DFT results

LiNi5 (C2/m) by r2SCAN meta-GGA -> volumetric mass density 7.91 g/cm3, decomposition energy (negative if stable) 35 meV per atom, cohesive energy of the solid 4.11 eV per atom, DOS at the Fermi level 0.93 per eV per atom